Calculated properties

[transition-state theory on ωB97M-V//r2SCAN+rVV10] bare monoclinic WO3(001), reaction WF6 → WF5* + F* (dissociative adsorption), 1.08 nm² cell (remark: r2SCAN+rVV10 missed its lab check on barriers): log10 of the rate in s⁻¹ per unoccupied site for gas-phase reactant at 1 Torr crossing the barrier at 100 °C = 0.7, log10 of the rate in s⁻¹ per unoccupied site for gas-phase reactant at 1 Torr crossing the barrier at 200 °C = 0.5, log10 of the rate in s⁻¹ per unoccupied site for gas-phase reactant at 1 Torr crossing the barrier at 300 °C = 0.4, log10 of the rate in s⁻¹ per unoccupied site for gas-phase reactant at 1 Torr crossing the barrier at 400 °C = 0.4, log10 of the rate constant in s⁻¹ from the adsorbed state at 100 °C = 4.0, log10 of the rate constant in s⁻¹ from the adsorbed state at 200 °C = 5.5
[r2SCAN ΔSCF on r2SCAN+rVV10 geometries] OH-terminated bixbyite In2O3(111) with a bridging OH density of 3.4 nm⁻², C atom (in C5HF6O2; bonded to O and 2 C; one of 2 alike) of reacted hexafluoroacetylacetone (enol) (split into C5HF6O2 (on In) and H (on O)), 0.56 nm⁻² coverage (remark: its lab check passed, but had no case like this; other products may be lower; less sure, as electrons probably drifted into a level that the hole pulls down): C 1s binding energy (referenced to the vacuum level of the adsorbate-free surface, calibrated to one measured line) = 291.79 eV
[r2SCAN meta-GGA] indium zinc oxide (amorphous, 2 In per 1 Zn), O atom (bonded to 3 In and 1 Zn; 2.97 Å from the defect) at interstitial H (charge -1; as a hydroxyl; nearest metals Zn at 2.5 Å, Zn at 2.6 Å, In at 2.7 Å, In at 2.8 Å and In at 2.9 Å) (remark: not checked against measurements; a learned potential made the glass; metals trap two of the electrons, and in HSE06 such forms are almost never as stable as charge +1; includes a lasting rearrangement of the glass; without the cell's charged background, about 0.2 eV higher per unit of positive charge; with the core hole its sign may differ): O 1s BE shift (initial state only) vs. mean O BE of the defect-free film = -0.34 eV, initial-state O 1s core-level binding energy shift relative to the same atom in the defect-free structure = -0.08 eV
[RPBE//r2SCAN+rVV10] amorphous Si2N2O with 1.7 × 10¹⁴ NH2/cm², 3.4 × 10¹⁴ OH/cm² and 3.4 × 10¹⁴ NH/cm², etch step (*N)(*O)2Si(OH) + H2O(g) → (*N)(*O)Si(OH)2 + *OH (H2O breaking the Si-O back bond, with a neighbouring group of the surface as the proton's relay), at the Si atom initially coordinated to three O at 1.62, 1.63 and 1.63 Å and one N at 1.71 Å, breaking the 1.63 Å bond, 1.18 nm² supercell (remark: r2SCAN+rVV10 missed its lab check on barriers; a lower path may exist; its edge-sharing tetrahedra may be unusually reactive; one patch of a glass that a learned potential made; one site of one small amorphous model; the surface is metastable, as it has a lower form): activation barrier relative to the adsorbed reactants = 2.74 eV, barrier height relative to the separated reactants = 2.18 eV, activation energy of the reverse reaction = 1.60 eV
[RPBE on rescaled r2SCAN geometries] gold in Fm-3m, free-standing (111) slab, 0.71 nm thick,, slab of 3 atomic layers, ordered N adlayer (6.8 atoms/nm²) on the top surface, 300 K, transport along [10-1] (remark: not checked against measurements): ballistic electrical conductance per unit width with a rigid -0.2 eV shift of the Fermi level = 3.96 G₀/nm, ballistic electrical conductance per unit width with a rigid -0.1 eV shift of the Fermi level = 4.43 G₀/nm, ballistic electrical conductance per unit width with a rigid +0.1 eV shift of the Fermi level = 4.01 G₀/nm, ballistic electrical conductance per unit width with a rigid +0.2 eV shift of the Fermi level = 3.37 G₀/nm
[HISS] zinc-blende ZnTe, Fe_Zn defect, net spin moment: 4 μB for charge 0, 3 μB for charge -1: generalised configuration coordinate offset ΔQ between the 0 and -1 charge states = 1.85 amu^½ Å, maximum atomic displacement between charge states 0 and -1 = 0.05 Å
[r2SCAN+rVV10 on rescaled rev-vdW-DF2 geometries] single Sc-for-Si substitution in the top atomic layer of the Si-terminated (112) facet of tetragonal-phase WSi2 (remark: the same calculation in rev-vdW-DF2 missed its lab check on pure metals): substitution energy of Sc for Si relative to bulk Sc and bulk Si = -1.21 eV, E_segr from a like site at 4.4 Å depth to this site (negative if exothermic) = -2.29 eV
[rev-vdW-DF2] α-cristobalite SiO2(101) with 4.9 single silanols per nm², band of the Si-O stretch of O bonded to Mo and Si (mixed with the Mo-O stretch of O bonded to Mo and Si; one mode per cell) at the reacting site before the step O-MoCl3(OH)* + H2O → O-MoCl2(OH)2* + HCl (earlier: MoCl5 binds at O-H and loses Cl as HCl, then H2O replaces the grafted group's Cl with OH, releasing HCl), 1.6 nm² cell (remark: such values missed their lab check in r2SCAN+rVV10): harmonic vibrational frequency = 943 cm^-1
[harmonic transition-state theory on r2SCAN+rVV10//rev-vdW-DF2] reaction AlCl* + H* → Al* + HCl* on Al/Cu-terminated η2-CuAl(001) (axes b < c < a) (remark: the same calculation in rev-vdW-DF2 missed its lab check on barriers): 200 °C forward rate constant per site at unit coverages, log10(k/s⁻¹) = -6.2, 300 °C forward rate constant per site at unit coverages, log10(k/s⁻¹) = -2.7, 400 °C forward rate constant per site at unit coverages, log10(k/s⁻¹) = -0.4, log10(k_rev/s⁻¹) at 300 °C, per site at unit coverages = 10.7
[PBEsol ΔSCF on r2SCAN+rVV10 geometries] hydroxylated wurtzite ZnO(10-10), with 3.0 terminal OH, 3.0 bridging OH and 3.0 H2O per nm², C atom (in C2H6In; bonded to 3 H and In; one of 2 alike) of the adsorbed product of the step O-H* + InMe3 → O-InMe2* + CH4, coverage 0.75 per nm² (remark: its lab check passed, but had no case like this; the product may have lower forms): C 1s binding energy (referenced to the vacuum level of the adsorbate-free surface, calibrated to one measured line) = 288.67 eV
[DD-r2SCAN] cubic yttrium sesquioxide in Ia-3, Fe_Y defect, 6-fold O-coordinated Y site, mean distance 2.28 Å, total magnetic moment 4 μB for q = -1 and 3 μB for q = -2, metastable configuration for q = -1: generalised configuration coordinate offset ΔQ between the -1 and -2 charge states = 3.74 amu^½ Å, maximum atomic displacement between charge states -1 and -2 = 0.40 Å
[HSE06 hybrid DFT] a regular Si-Si bond near the interface of Si4O5N2 on Si(001), 1.0 Å into the Si from interface 1, at a site bonded to 1 O + 3 Si (remark: one site in one model): shortest distance across the site, Si-Si (charge state +2) = 4.21 Å